Calculated properties

Calculations on an In atom (bonded to 6 O; 3.93 Å from the defect) at an O vacancy holding two H (charge 0; as two H on metals; the missing O was bonded to 2 In and 2 Ga; nearest metals Ga at 1.8 Å, In at 2.1 Å, Ga at 2.4 Å, In at 2.5 Å and In at 3.6 Å) in a-InGaZnO4 (cooling rate 270 K/ps) with HSE06 on r2SCAN geometries (remark: such values missed their lab check, which had only other elements; a learned potential made the glass) yield a ¹¹⁵In quadrupolar coupling constant C_Q of 257 MHz.